First-principles data

Y2GaSe (R-3m) by DFT (r2SCAN) → Se-site V_zz -0.32 ×10²¹ V/m², asymmetry parameter η of the Se EFG tensor 0.00
Mn2PaF11 (No. 15) by r²SCAN+U → Mn-site V_zz 4.27 ×10²¹ V/m², asymmetry parameter η of the Mn EFG tensor 0.44, unsigned quadrupole coupling constant (QCC) of Mn 34.1 MHz, highest pure quadrupole resonance frequency of manganese 9.87 MHz